Calculations on KCeNi2Sb2 (space group P-3m1) with PBE yield a cell volume per atom of 25.8 A^3/atom.
Calculations on Pb3MgI8 (space group R-3m) with optB86b-vdW yield a formation energy of -0.73 eV per atom.